{"compound": "monoclinic neodymium erbium sulfide NdEr3S6", "space_group": "P2_1/m", "method": "r2SCAN", "electron mass (along b) [m_e]": 0.40, "electron mass (at 14° from the normal to the ab plane) [m_e]": 0.90, "electron mass (at 14° from a) [m_e]": 1.5}